With PET-OMAD-S (machine-learned potential), we obtain for Nb₂Ru intermetallic (space group I4/mmm) a mean atomic volume of 16.2 Å^3/atom.

With DFT-r2SCAN, we obtain for Cd3Hg5S4Se4 (space group P3m1) a computed Eg of 0.00 eV.

With DFT-PBEsol, we obtain for the barium lanthanum oxide BaLa₂O₄ (space group Cmcm) (remark: doubtful) an orientationally averaged effective hole mass (harmonic average) of 1.722 m₀.

Calculations on K₂BaGeSSe₃ (space group P1) (same cell size and shape as BaAg₂GeSSe₃) with GW (G0W0@r2SCAN) yield a computed Eg of 3.06 eV.